Simulation summary

When Hg2SeTe (space group R3m) is calculated with PET-MAD-S 1.6+D3(BJ) (machine-learned potential), the shear modulus (Hill average) is 11.64 GPa, the Young's modulus (Hill average) is 32.06 GPa, the elastic constant C11 is 63.43 GPa, the elastic constant C12 is 34.08 GPa, the elastic constant C13 is 32.23 GPa and the elastic constant C33 is 68.32 GPa.
When ordered RbTa$_{0.5}$Nb$_{0.5}$O$_{3}$ (space group Fm-3m) is calculated with MACE-MPA-0 (machine-learned potential), the longitudinal speed of sound in a polycrystal is 6.968 km/s, the transverse speed of sound in a polycrystal is 4.144 km/s and the elastic Debye temperature is 571.5 K.